DFT results

## Ni2PtSn (Fm-3m, no. 225)
DFT (r2SCAN) results
ε_1 at 633 nm: -6.0
imaginary dielectric function ε_2(633 nm): 16

## AlAu3Ba2 (Pmm2, no. 25)
DFT (r2SCAN) results
ε_1 at 633 nm: -5.0
imaginary dielectric function ε_2(633 nm): 9.4

## YScZn (I4mm)
DFT (r2SCAN) results
ε_1 at 633 nm: -0.01
imaginary dielectric function ε_2(633 nm): 16

## AlLaMgZn (F-43m, no. 216)
DFT (r2SCAN) results
ε_1 at 633 nm: -1.1
imaginary dielectric function ε_2(633 nm): 25